Computed values

| compound | symmetry | system | functional | remark | result |
|---|---|---|---|---|---|
| α-Al2O3 | - | As_O, 1E20 defects/cm3 of charge +5, As shifted off its lattice site (interstitial-like, adjacent vacancy), no phonon scattering by carriers, direction-averaged | r2SCAN + T-matrix and Boltzmann transport | this method missed its lab check on dopants that give free carriers; the defect's scattering is probably a little low | lattice thermal conductivity at 300 K (with only the defect's force-constant change) 23.5 W/(m K) |
| amorphous form of InGaZnO4 | - | O atom (bonded to 2 In, 1 Ga and 1 Zn; 2.82 Å from the defect) at an O vacancy holding two H (charge 0; as two H on metals; the missing O was bonded to 2 In and 1 Zn; nearest metals In at 2.0 Å, In at 2.4 Å, Zn at 3.2 Å, Ga at 3.3 Å and Ga at 3.6 Å) | HSE06 on r2SCAN geometries | such values missed their lab check; a learned potential made the glass | quadrupole coupling C_Q of ¹⁷O 2.03 MHz |
| PhSH adsorbed on Si(100)-(2×1), with one Cl on each dimer atom | - | coverage 0.85 × 10¹⁴ cm⁻², molecular state | r2SCAN+rVV10 | not checked against measurements | adsorption energy (negative if bound) -0.38 eV |
| amorphous Al2O3 on amorphous InGaZnO4 | - | O atom (bonded to 4 Al at 1.77 to 2.11 Å; 4.1 Å from the defect's centre; 4.5 Å into the amorphous Al2O3 from the interface) at an O vacancy (charge +2; 0.4 Å into the amorphous Al2O3 from the interface) in a stack | HSE | one small model of the interface; includes a wider rearrangement of the stack; atoms move off their sites | intrinsic-atomic-orbital (IAO) charge of O (ground state) -0.88 e |
| α-cristobalite SiO2(101) surface with 4.9 single silanols/nm² | - | etch step (*O)3Si(CF3) + HCl(g) → (*O)2SiCl(CF3) + *OH (HCl breaking the Si-O back bond), 1.63 nm² surface cell | transition-state theory on HSE06-D3(BJ)//r2SCAN+rVV10 | r2SCAN+rVV10 missed its lab check on barriers | log10 of the rate of crossing the barrier in s⁻¹ (from the gas at 1 Torr, per free site, 25 °C) -20.1; log10 of the rate of crossing the barrier in s⁻¹ (from the gas at 1 Torr, per free site, 250 °C) -10.6; log10 of the rate of crossing the barrier in s⁻¹ (from the gas at 1 Torr, per free site, 600 °C) -5.5; log10 of the rate constant of crossing the barrier in s⁻¹ (from the adsorbed state, 25 °C) -16.6; log10 of the rate constant of crossing the barrier in s⁻¹ (from the adsorbed state, 250 °C) -4.5; log10 of the rate constant of crossing the barrier in s⁻¹ (from the adsorbed state, 600 °C) 1.9 |
| amorphous mixed oxide of indium, gallium and zinc in the atomic proportions 5:1:6 | - | O atom (neighbours Zn at 2.01 Å (which has 4 O), In at 2.14 Å (5 O), In at 2.23 Å (5 O), In at 2.32 Å (6 O)), quenched structure 4, no defects, broadening of 1 eV, energy axis shifted so the ZnO peak matches experiment | r2SCAN with half a core hole | such values missed their lab check; a learned potential made the glass | onset of the O K-edge absorption (where the cross-section reaches 0.25 Mb) 531.19 eV; centroid of the O K-edge absorption (over 528 to 548 eV) 538.24 eV; peak energy of the O K-edge absorption (1st of 2 peaks) 533.7 eV; peak energy of the O K-edge absorption (2nd of 2 peaks) 537.9 eV |
| perovskite SrHfO3 supercell of 8 formula units with 1 Hf replaced by Mg and another 2 by Ta | - | lowest-energy config. found, stress = 0, SG P-1, pseudocubic a ≤ b ≤ c | r2SCAN+rVV10 | not checked against measurements | lattice constant a 4.039 Å; lattice constant b 4.042 Å; lattice constant c 4.048 Å; volume per formula unit 66.08 Å³; mean bond angle at the anions that join octahedra 160.1 degrees; largest deviation of a cell angle from 90° 0.1 degrees |
| wurtzite AlN | P63mc | O on N's site next to a vacancy of N, charge -2, atom: Al with 2 N at 2.09 to 2.11 Å, 3 Al at 2.53 to 2.54 Å and 1 O at 2.59 Å, 1.3 Å from the defect | PBEsol ΔSCF on r2SCAN geometries | such values missed their lab check, which had only other elements | core-level Al 2p binding-energy shift (relative to the perfect crystal) -2.34 eV |
| CH4* → CH3* + H* on Mo(111) | - | - | harmonic transition-state theory on rev-vdW-DF2 | this method missed its lab check on barriers | log10 of the forward rate constant in s⁻¹ (200 °C) 6.2; log10 of the forward rate constant in s⁻¹ (300 °C) 7.1; log10 of the forward rate constant in s⁻¹ (400 °C) 7.8; log10 of the backward rate constant in s⁻¹ (300 °C, per site at unit coverages) 5.0; log10 of the reaction probability per collision from the gas (300 °C) -4.4 |
| NiAl(110) (clean surface) | - | C atom (bonded to 3 H and N; C-N 1.47 Å; one of 6 alike) of intact adsorbed Ti(NMe2)4, θ = 1.08 nm⁻² | r2SCAN+rVV10 | - | shortest bond length C-H 1.09 Å; longest bond length C-H 1.10 Å; height above the adsorbate-free surface's top heavy atom 2.9 Å |
| Ti(N(CH3)2)2 adsorbed on Si-terminated C54-TiSi2(111) | - | - | rev-vdW-DF2 | - | net Bader charge on the adsorbate -0.24 e; work function change on adsorption (one adsorbate per 1.36 nm²) -1.00 eV; highest harmonic wavenumber of the adsorbate 3008 cm-1 |
| α-PbO2-type TiO2 with 2 La for Ti and 2 Cl for O in 8 formula units | - | lowest arrangement found, stress-free, space group P21 | r2SCAN+rVV10 | not checked against measurements; the α-PbO2-type cell is partly reconstructed; the α-PbO2-type cell's phonons weren't tested | mean bond length of La 2.479 Å; effective coordination number of La 6.2; mean bond length of Ti 1.902 Å; effective coordination number of Ti 4.6 |
| 4-atom molybdenum nucleus on the clean ZrN(100) surface | - | no chemical reaction with the support | RPBE | the same calculation in r2SCAN+rVV10 missed its lab check; the program warned about an electronic state | energy of the heaped or upright form less the flat-lying form 1.75 eV |
| amorphous Si3N4, surface groups: 4.3 NH2/nm² + 4.3 NH/nm² | - | Ge2H6 adsorbed, 1.16 nm² supercell | r2SCAN+rVV10 | not checked against measurements; one patch of a glass that a learned potential made; the slab has a lower form | molecular adsorption energy (negative if bound) -0.50 eV |
| 4H-CSi | - | Sc_Si, site 2a, first coordination shell 4 × C, average site–C distance 1.88 Å | r²SCAN | - | unpaired electrons (charge 0) 1; unpaired electrons (charge -1) 0.0 |
| gas-phase oxidative addition of SiH2Cl2 to Co(CO)2(NO) to form CoH(SiHCl2)(CO)2(NO) | - | - | transition-state theory with Eckart tunneling on PBE0-D3(BJ)//ωB97X-D3(BJ) | the same calculation in ωB97M-V missed its lab check on rates; in ωB97M-V at 300 °C it's limited by the product's own Gibbs energy, so only an upper bound; spin-contaminated; part of the path wasn't followed, so the barrier may be higher; overstated, as the saddle lies below the reactants; may be far slower at low pressure; the bond is only partly broken in the product | log10 of the rate constant in cm³ molecule⁻¹ s⁻¹ (100 °C, high-pressure limit) -9.6; log10 of the rate constant in cm³ molecule⁻¹ s⁻¹ (200 °C, high-pressure limit) -10.0; log10 of the rate constant in cm³ molecule⁻¹ s⁻¹ (300 °C, high-pressure limit) -10.9; log10 of the rate constant in cm³ molecule⁻¹ s⁻¹ (400 °C, high-pressure limit) -11.6 |
| otherwise H-terminated GaN(0001) | - | reaction CH3* + H* → CH4(g) (recombinative desorption) at two neighbouring top atoms (Ga-CH3 and Ga-H), 0.75 ML H coverage, 1.05 nm² surface cell | r2SCAN+rVV10 | - | Bader charge of the reacting H atom at the transition state 0.09 e; Bader charge of the reacting C atom at the transition state -0.42 e |
| free-standing (011) slab of polar orthorhombic (Pca21) Hf0.5Zr0.5O2 with 4 cation layers | - | polar axis along c, alternating Hf and Zr planes, 1 OH⁻ adsorbed on the positive surface and 1 H⁺ on the negative surface per 37 Å² cell | r2SCAN+rVV10 | the same calculation in HSE06 missed its lab check; sensitive to the arrangement of H; the k-mesh can miss a band edge | ionisation energy (from the bulk band edge, polarization's positive face) 7.28 eV; ionisation energy (from the bulk band edge, polarization's negative face) 6.15 eV |
| gas-phase bond fission of InH2(NH2) yielding InH(NH2) + H | - | - | r2SCAN-D4//ωB97X-D3(BJ) | not checked against measurements | bond dissociation energy at 0 K 2.94 eV |
| CHCHCHCHCCHC* + O* → CCHCHCHCCHC* + OH* on Rh(111) | - | - | rev-vdW-DF2 | this method missed its lab check | activation barrier from the separately adsorbed reactants 1.43 eV |
| polar orthorhombic (Pca21) Hf0.5Zr0.5O2 with Mg on 3.12% of the cation sites and compensating vacancies on 1.56% of the O sites | - | (001) film at +1% biaxial strain, one quasi-random Zr16Hf15MgO63 cell | GGA-PBEsol | not checked against measurements | computed band gap (counting any defect levels) 3.66 eV |
| one fluorine atom adsorbed on the bare (001) face of β-phase Mo2N | - | - | rev-vdW-DF2 | - | distance to the nearest Mo atom (at the easiest hop's saddle) 2.06 Å; height above the clean surface's outermost atom (at the easiest hop's saddle) 1.40 Å; Bader charge (at the easiest hop's saddle) -0.71 e; magnitude of its Hirshfeld spin moment (at the easiest hop's saddle) 0.00 μB |
| substitutional silicon (Si_Zn) with additional hydrogen near the a-Al2O3/a-InGaZn4O7 heterointerface | - | 2.6 Å from interface 1 on the amorphous InGaZn4O7 side | HISS | one site in one model; not checked against measurements | binding energy (positive if bound) relative to a free H atom (charge +2 before and after) 1.91 eV; binding energy (positive if bound) relative to a free H atom (Fermi level at the CBM of amorphous InGaZn4O7) 2.89 eV |
| gas-phase dissociative electron attachment e⁻ + InMe2Br → InMe2 + Br⁻ | - | - | PBE0-D3(BJ)//ωB97X-D3(BJ) | not checked against measurements | thermochemical threshold energy at 0 K 0.52 eV |
| orthorhombic BaRu2Ge2 (barium ruthenium germanide) | No. 70 | r²SCAN geometry, a < b < c setting | r²SCAN | - | mean Fermi velocity 3.13 ×10⁵ m/s |
| CHC* dissociation to C2* + H* on CO/Ru(0001) with 7.9 CO species/nm² | - | surface cell area 1.02 nm² | RPBE//rev-vdW-DF2 | - | activation barrier from the adsorbed reactant 1.72 eV; reverse activation barrier from the separately adsorbed products 0.92 eV; energy of the transition state less that on the clean surface, both relative to the gas 1.50 eV |
| cubic zinc-blende AlN with 8.33% of the cations substituted by Gd | - | cell and ions relaxed to zero stress, single Al44Gd4N48 SQS cell | r²SCAN | not checked against measurements | lattice constant a 4.449 Å |
| aqueous conversion of [Ni(C6H5O7)(OH)(H2O)2]²⁻ (octahedral, triplet, ligand bound by 1 alcohol OH and 2 carboxyl O, protonated at coordinated alcohol O) to [Ni(C6H5O7)(OH)(H2O)]²⁻ (square pyramidal, triplet, ligand bound by 1 alcohol OH and 2 carboxyl O, protonated at coordinated alcohol O) | - | balanced by liquid water; ligand, in any protonation state: citrate | ωB97M-V/SMD//B3LYP-D4 with no outer waters | not checked against measurements | standard Gibbs energy change at 25 °C 12.1 kJ/mol |
| gaseous InF3(thf) | - | name: trifluoro(tetrahydrofuran)indium | binary-encounter-Bethe (BEB) theory on Hartree-Fock orbitals with an ωB97M-V threshold | not checked against measurements | total electron-impact ionization cross section at 12 eV 0.0376 Å²; total electron-impact ionization cross section at 15 eV 0.363 Å²; total electron-impact ionization cross section at 20 eV 2.83 Å²; total electron-impact ionization cross section at 30 eV 7.89 Å²; total electron-impact ionization cross section at 50 eV 13.5 Å²; total electron-impact ionization cross section at 70 eV 15.5 Å² |
| coherent epitaxial Co film on Ir(100) | - | - | RPBE | the same calculation in r2SCAN+rVV10 missed its lab check on wetting | energy per atom to add monolayer 1 from the unstrained bulk metal (negative if it wets) -0.10 eV; energy per atom to add monolayer 2 from the unstrained bulk metal 0.06 eV; energy per atom to add monolayer 3 from the unstrained bulk metal 0.04 eV; change in surface energy from the first monolayer, against the bulk metal -0.21 J/m²; binding energy per atom of the first monolayer against free atoms (positive if bound) 4.45 eV; energy per atom to bury the first monolayer under the substrate's top layer 0.22 eV |
| oxygen vacancy near the interface of (0001)-oriented GaN with Al2O3 | - | 1.1 Å into the amorphous Al2O3 from interface 2, the N face, (000-1), of GaN against Al2O3, total charge +1, reaction: H in the O vacancy → the vacancy + H on a nearby anion | r²SCAN | one path at one site in one model; not checked against measurements | forward barrier 2.19 eV; reverse barrier 0.69 eV; reaction energy (final less initial state) 1.50 eV |
| clean W(110) | - | ordered monolayer of the carboxylic acid C12H24O3 (R-COOH → RCOO* + ½ H2, R = 11-hydroxyundecyl), coverage 3.54 molecules nm⁻², 1 per surface cell | r2SCAN+rVV10 on rev-vdW-DF2 geometries | not checked against measurements; a carboxylate has bent over, and binds through its carbon too | reaction energy per molecule (from the uncoated surface and the gas, negative if favourable) -3.36 eV |